Task: estimate the LDA result for Zr$_{4}$CuC$_{2}$N (11-20) in R-3m (6.6 Å slab).
Answer: density of states within about 0.2 eV of the Fermi level 0.531 states/eV per atom

Task: estimate the r²SCAN result for MgYAl (10-10) in P-62m (19.0 Å slab).
Answer: density of states within about 0.2 eV of the Fermi level 0.545 states/eV per atom